DFT results

[MS-PBEl] MnAuAg (I4mm), (110) surface, 11.8 Å film: net moment = 1.47 μB per atom
[GGA-PBEsol] TaMn2B4 (Immm): net moment = 0.53 μB per atom
[GGA-PBEsol] Ni3Pd2Ag3 (C2, no. 5): net moment = 0.21 μB per atom
[HSE] UCuBi2 (P4/nmm), (100) surface, 4.5 Å film (remark: not the ground state): net moment = 0.75 μB per atom
[HSE] BaVRuO6 (P312, no. 149), (11-20) facet, 7.7 Å thin film (remark: not the ground state): net moment = 0.11 μB per atom
[HSE] Fe2P2O7, thin film exposing the (010) face, ≈12 Å thick, Fe → Sn substitution at the outermost Fe sites: net moment = 0.48 μB per atom
[LDA] Heusler HoCu2In: net moment = 0.92 μB per atom
[HSE12s] Fe4Ge (I4/m): net moment = 2.38 μB per atom
[GGA-PBEsol] Mn2Fe3Al3 (Immm), (010) surface, 9.9 Å film (remark: doubtful): net moment = 0.27 μB per atom
[HSE] RhCo2Ni (P3m1, no. 156): net moment = 1.29 μB per atom
[LDA] Hf2Se, thin film exposing the (0001) face, ≈12 Å thick, Hf → Ti substitution at the outermost Hf sites: net moment = 0.32 μB per atom
[HSE] TlNiGaF6 (P312): net moment = 0.22 μB per atom
[HSEsol] Zr2TiAl (Fm-3m), (110) surface, 9.5 Å film: net moment = 0.82 μB per atom
[HSE] RhCo2Pt, (100) film, about 7 Å thick: net moment = 1.49 μB per atom
[HSE] Fe8Co2Si (C2/m, no. 12): net moment = 2.41 μB per atom
[HSE12s] MnRh3Ga2 (P2/m, no. 10): net moment = 0.81 μB per atom
[r²SCAN] CrSeI (Pmmn, no. 59): net moment = 1.00 μB per atom
[GGA-PBEsol] Mn5FeGeGa (Amm2, no. 38): net moment = 1.08 μB per atom
[HSE] D019 Fe3Ge, (10-10) facet, 8.8 Å thin film: net moment = 2.04 μB per atom
[HISS] Ti3CoPd2 (P4/mmm): net moment = 0.56 μB per atom
[r²SCAN] Fe3Co2NiGe3 (Amm2): net moment = 1.03 μB per atom
[r²SCAN] BaMn2Bi2 (I4/mmm, no. 139) (remark: not the ground state; doubtful: it relaxed to a cell whose proportions differ from the given one's by over 8%): net moment = 1.88 μB per atom
[GGA-PBEsol] Fe8Pt2NiPd (C2/m, no. 12): net moment = 1.87 μB per atom
[PBEsol+SOC] NbMoWCrN2 (P4mm, no. 99): net moment = 0.27 μB per atom
[r²SCAN] Ni5Al (Pmmn), (001) surface, 9.9 Å film: net moment = 0.40 μB per atom
[PBEsol+SOC] Ca2CoCuO4 (Cmmm): net moment = 0.29 μB per atom
[GGA-PBEsol] MnFe3 (P4/mmm, no. 123), (1 1 0) facet, 7.8 Å thin film: net moment = 1.98 μB per atom
[HSE] IrIn2BiO8 (Cmmm, no. 65), (0 1 0) facet, 6.9 Å thin film (remark: not the ground state): net moment = 0.17 μB per atom
[GGA-PBEsol] CeGaO3 (Pnma, no. 62): net moment = 0.20 μB per atom
[HSE] CoNi2Zn (R-3m, no. 166): net moment = 0.84 μB per atom
[GGA-PBEsol] LaCr2Si2C (P4/mmm): net moment = 0.07 μB per atom
[HSE] NiS6F2 (C2/m, no. 12), two-dimensional (2D) nanosheet, 1-layer slab (remark: not the ground state): net moment = 0.22 μB per atom